DFT results

| compound | space group | system | theory | remark | calculated E_gap [eV] | lab value |
|---|---|---|---|---|---|---|
| triclinic Pd3Nb2O8 | P-1 | - | DFT-r2SCAN | - | 0.63 | - |
| hexagonal Mg3Y3PdSi2 | P-62m | - | DFT-HSE06 | - | 0.00 | - |
| KNaZn2Bi2 | P4mm | - | DFT-HSE06 | - | 0.00 | - |
| monoclinic ordered Cd0.25Hg0.5Zn0.25S | Cm | under uniaxial strain of -1.5% in the [100] direction, other dimensions fixed | DFT-HSE06 | - | 1.38 | - |
| rhombohedral InGa2B2As5 | R3m | - | WC | - | 0.00 | - |
| tetragonal W2Au3Zn | P4/mmm | - | MS2 | - | 0.00 | - |
| orthorhombic Ga2Sc2BN5 | Imm2 | using the Ga2Al2BN5 cell parameters | DD-RSH-CAM | - | 3.82 | - |
| orthorhombic Sc2NiAs | Amm2 | - | SCAN+rVV10 | - | 0.00 | - |
| rhombohedral Hf3Ge3N8 | R-3m | biaxial ε∥ = -3%, (11-20) plane | OFR2 | - | 1.32 | - |
| tetragonal Si3GeSn2 | I-4m2 | +3% biaxial strain parallel to (001), zero out-of-plane strain | DFT-HSE06 | - | 0.52 | - |
| Ca3PN3 | P4/mmm | on the lattice of Ca3BN3 | MS0 | - | 0.00 | - |
| rhombohedral YGaCO | R-3m | ε_[1-100] = -1.5%, uniaxial | DFT-HSE06 | - | 1.45 | - |
| orthorhombic B4PAsSb2 | Pmm2 | - | DFT-HSE06 | - | 0.91 | - |
| In2Al2N3As | Pm | -3% biaxial strain in the (001) plane, other dimensions held | DFT-HSE06 | - | 0.00 | - |
| tetragonal AgCuZnGeTe4 | I-4 | biaxial ε∥ = +1.5%, (001) plane | DFT-HSE06 | doubtful | 0.39 | - |
| K2HgSnSe4 | I-42m | at 4 GPa | WC | - | 1.35 | K2HgSnSe4 (tetragonal) at ambient pressure: band gap 2.01 eV |
| monoclinic MgSc2HfN4 | P2/m | - | HISS+SOC | - | 1.24 | - |
| Ti3InC2 MAX phase | - | - | DFT-HSE06 | - | 0.00 | - |
| hexagonal SrNi2Zn3 | P6/mmm | - | HISS | - | 0.00 | - |
| Sr2PI | P-3m1 | - | DFT-HSE06 | - | 2.20 | - |
| HP1-silicon disulfide | P21/c | under uniaxial strain of +2.4% in the [010] direction, other dimensions fixed | rMGGAC | - | 4.15 | - |
| hexagonal ZnMoN2 | P63/mmc | biaxial ε∥ = +0.5%, (0001) plane | DFT-r2SCAN | - | 0.46 | - |
| monoclinic ZrHf2S2Se4 | C2 | - | DFT-HSE06 | - | 1.29 | - |
| cubic NaYRuH6 | F-43m | biaxial ε∥ = -2.4%, (111) plane | B3LYP | - | 4.40 | - |